Computed values

Formula, Space group, Case, Method, d_max from Sc to its first coordination shell [Å], Strain perpendicular to the (001) plane [%]
orthorhombic ScLaO3, Pnma, -2% isotropic strain within the (001) plane, GGA-PBEsol, 2.092, 1.680